First-principles data

[r2SCAN+rVV10] Rh(111) (clean surface), surface Rh atom (bonded to 9 Rh, and to F of the adsorbate; level with the adsorbate-free surface's top heavy atom; one of 6 alike) beside reacted XeF2 (split into Xe (on Rh) and 2 × F (on Rh)), surface concentration Γ = 1.01 nm⁻² (remark: other products may be lower): shortest Rh–Rh bond length = 2.60 Å, upper end of the Rh–Rh bond-length range = 2.75 Å, distance from surface Rh to the bonded F atom of the adsorbate = 2.24 Å